First-principles data

At the DFT-PBEsol level, migration of the Zn interstitial in wurtzite BeO (path: the lowest for long-range travel within one plane, charge 0) (remark: a rival form or path lies close; not checked against measurements) shows a lowest principal component of the activation elastic dipole tensor, transition state minus the orientation average of the ground state (positive if the crystal expands) of -2.3 eV, an intermediate principal value of the saddle-point elastic dipole tensor relative to the orientation-averaged ground state (positive = expansive) of 1.7 eV and a max. principal value of the migration dipole tensor, transition state minus orientational average of the ground state (> 0 for expansion) of 8.6 eV.
At the DFT-HSE06 level, migration of the Pt interstitial in alpha-quartz GeO2 (path: the lowest for long-range travel along one line, charge +2) (remark: a rival form or path lies close; not checked against measurements) shows a lowest principal component of the activation elastic dipole tensor, transition state minus the orientation average of the ground state (positive if the crystal expands) of -0.8 eV, an intermediate principal value of the saddle-point elastic dipole tensor relative to the orientation-averaged ground state (positive = expansive) of 4.0 eV and a max. principal value of the migration dipole tensor, transition state minus orientational average of the ground state (> 0 for expansion) of 5.1 eV.